r2SCAN meta-GGA run on tetragonal Bi2Hf2Ni4Sb2Zr [I-42m] finished: cell volume per atom = 20.5 Å^3/atom
r2SCAN meta-GGA run on rhombohedral Mn4PbS8 [R-3m] finished: cell volume per atom = 22.2 Å^3/atom